First-principles data

## CN* on Al/Cu-terminated θ-CuAl$_2$(101), lateral cell area: 1.41 nm²
r2SCAN+rVV10//rev-vdW-DF2 results
remark: not checked against measurements; the surface itself rearranges
average formation energy ΔE$_{form}$ per adsorbed species at 4.3 adsorbates/nm², with gaseous CH$_4$, NH$_3$ and H$_2$ as references: 2.54 eV